Computed values

formula  case  functional  remark  VBM depth below vacuum [eV]
HfZrSiGeTe₈  freestanding sheet, +2% uniaxial strain along the shortest lattice vector  optB88-vdW  -  4.44
In4Se3S  sheet, +0.8% biaxial strain in its plane  SCAN  doubtful  6.19
HfZrSe₄  freestanding sheet, at the lattice parameters of HfZrS₄  r2SCAN meta-GGA  -  5.62
WRe₂S₃Se₃  freestanding sheet, under an in-plane biaxial strain of -1%  DFT (PBEsol)  doubtful  4.45
Sb₄S₃SeTe₂  freestanding sheet, +4% uniaxial strain along the shortest lattice vector  PW91  doubtful  5.36
InS  freestanding sheet  DFT (PBE)  -  6.49
MoSe₂  freestanding sheet, at the lattice parameters of MoS₂  PBE0@PBE  -  5.68
GeSb2Te4  sheet, -1% biaxial strain in its plane  HSE06 hybrid DFT  doubtful  4.61
W₂Mo₂S₇Se  freestanding sheet, under an in-plane biaxial strain of +1%  HSE06 hybrid DFT  doubtful  6.03
ZrPtS₂Se₂  freestanding sheet  DFT (PBE)  doubtful  5.89
GeSb₂Se₂Te₂  freestanding sheet  rVV10  doubtful  5.94
As₂S₃  freestanding sheet, +2% in-plane uniaxial strain perpendicular to the shortest lattice vector  HSE06@PBE  -  6.27
Zr2PtS3Se3  sheet  PBE0@PBE  -  6.43
GaAlTe₂  freestanding sheet  PBE0@PBE  doubtful  6.26
Bi3SbTe6  sheet, +2.4% biaxial strain in its plane  r2SCAN meta-GGA  doubtful  5.52
SiP  freestanding sheet  HSE06@PBE  -  6.15